{"compound": "GaAs", "system": "Sn on the As site, charge 0, spin 1/2, about C1 symmetry, nucleus: As with 4 Ga at 2.45 to 2.47 Å, 3.99 Å from the atom with the most spin", "method": "DD-PBE0 on HSE06 geometries", "remark": "probably depends on the cell's size; sensitive to the k-mesh; the isotropic part lacks core polarization", "⁷⁵As isotropic hyperfine coupling constant a_iso [MHz]": 10.3, "⁷⁵As dipolar hyperfine coupling A_dip (A∥ = A_iso + 2A_dip) [MHz]": 16.5}